DFT results

## beryllium-doped HfO2 in the polar Pca2_1 phase, Be on 9.38% of cation sites with compensating V_O on 4.69% of O sites, 0 GPa, Hf29Be3O61 quasirandom supercell, single configuration
HSE06 results
remark: not checked against measurements; the polar phase is strongly distorted; a more distorted form of the stress-free polar phase is lower
Hill bulk modulus, B_H: 183 GPa
shear modulus (Voigt–Reuss–Hill average): 85 GPa

## gadolinium-doped ZrO2 in the polar Pca2_1 phase, Gd on 6.25% of cation sites with compensating V_O on 1.56% of O sites, 0 GPa, Zr30Gd2O63 quasirandom supercell, single configuration
r2SCAN results
remark: not checked against measurements
Hill bulk modulus, B_H: 205 GPa
shear modulus (Voigt–Reuss–Hill average): 95 GPa

## polar orthorhombic (Pca21) ZrO2 with Al on 6.25% of the cation sites, Gd on 6.25% of the cation sites and compensating vacancies on 3.12% of the O sites, stress-free, one quasi-random Zr28Al2Gd2O62 cell
HSE06 results
remark: not checked against measurements; a more distorted form of the stress-free polar phase is lower
Hill bulk modulus, B_H: 174 GPa
shear modulus (Voigt–Reuss–Hill average): 79 GPa

## polar orthorhombic (Pca21) HfO2 with Mg on 9.38% of the cation sites and compensating vacancies on 4.69% of the O sites, stress-free, one quasi-random Hf29Mg3O61 cell
PBEsol results
remark: not checked against measurements; uncertain, as one strain is very soft
Hill bulk modulus, B_H: 193 GPa
shear modulus (Voigt–Reuss–Hill average): 83 GPa

## HfO2 in the polar orthorhombic Pca2_1 structure with Y replacing 3.12% and Gd replacing 3.12% of the cations, charge-balanced by vacancies on 1.56% of the O sites, 0 GPa, Hf30YGdO63 quasirandom supercell, single configuration
r2SCAN results
remark: not checked against measurements
Hill bulk modulus, B_H: 211 GPa
shear modulus (Voigt–Reuss–Hill average): 107 GPa

## monoclinic (P21/c) HfO2 with Ti on 9.38% of the cation sites, stress-free, one quasi-random Hf29Ti3O64 cell
r2SCAN+rVV10 results
remark: not checked against measurements
Hill bulk modulus, B_H: 187 GPa
shear modulus (Voigt–Reuss–Hill average): 100 GPa

## (Ga, Ta)-codoped t-ZrO2 (P42/nmc) with dopants on 3.12% and 3.12% of cation sites, respectively, 0 GPa, Zr30GaTaO64 quasirandom supercell, single configuration
r2SCAN+rVV10 results
remark: not checked against measurements
Hill bulk modulus, B_H: 189 GPa
shear modulus (Voigt–Reuss–Hill average): 67 GPa

## ZrO2 in the polar orthorhombic Pca2_1 structure with La replacing 6.25% and Ga replacing 6.25% of the cations, charge-balanced by vacancies on 3.12% of the O sites, 0 GPa, Zr28La2Ga2O62 quasirandom supercell, single configuration
r2SCAN+rVV10 results
remark: not checked against measurements; the polar phase is strongly distorted
Hill bulk modulus, B_H: 187 GPa
shear modulus (Voigt–Reuss–Hill average): 66 GPa

## P21/c monoclinic phase of Hf0.5Zr0.5O2 with Pb dopants at 3.12% of cation sites and charge-neutralizing O vacancies at 1.56% of sites, 0 GPa, Zr16Hf15PbO63 quasirandom supercell, single configuration
r2SCAN+rVV10 results
remark: not checked against measurements
Hill bulk modulus, B_H: 162 GPa
shear modulus (Voigt–Reuss–Hill average): 94 GPa

## gadolinium-doped Hf0.25Zr0.75O2 in the polar Pca2_1 phase, Gd on 12.5% of cation sites with compensating V_O on 3.12% of O sites, 0 GPa, Zr21Hf7Gd4O62 quasirandom supercell, single configuration
r2SCAN+rVV10 results
remark: not checked against measurements; the polar phase is strongly distorted; a more distorted form of the stress-free polar phase is lower; uncertain, as one strain is very soft
Hill bulk modulus, B_H: 186 GPa
shear modulus (Voigt–Reuss–Hill average): 77 GPa

## Pca2₁ ZrO2 with Sr on 3.12% and Ta on 6.25% of the cation sites, 0 GPa, Zr29Ta2SrO64 quasirandom supercell, single configuration
HSE06 results
remark: not checked against measurements
Hill bulk modulus, B_H: 198 GPa
shear modulus (Voigt–Reuss–Hill average): 104 GPa

## t-Hf0.5Zr0.5O2:La (P42/nmc) with 6.25% La on the cation sublattice and 1.56% charge-compensating V_O on the O sublattice, 0 GPa, Hf15Zr15La2O63 quasirandom supercell, single configuration
r2SCAN+rVV10 results
remark: not checked against measurements; the tetragonal cell is distorted, and is tetragonal only on average; the atoms moved further after the cell was relaxed, which leaves some stress
Hill bulk modulus, B_H: 192 GPa
shear modulus (Voigt–Reuss–Hill average): 57 GPa